Calculated properties

With r2SCANh, we obtain for Pt2RbSe2S [C2/m, #12] (remark: doubtful: it includes the strain energy of another functional's geometry) an energy of mixing from RbPt2Se3 and RbPt2S3 in the R-3m structure of 2.044 meV/atom. Calculations on Rb2Pt4Se3S3 [P1] with r2SCANh (remark: doubtful: it includes the strain energy of another functional's geometry) yield an energy of mixing from RbPt2Se3 and RbPt2S3 in the R-3m structure of 3.486 meV/atom. With r2SCANh, we obtain for ordered RbPt2Se0.5S2.5 [Cm, #8] (remark: doubtful: it includes the strain energy of another functional's geometry) an energy of mixing from RbPt2Se3 and RbPt2S3 in the R-3m structure of 2.444 meV/atom.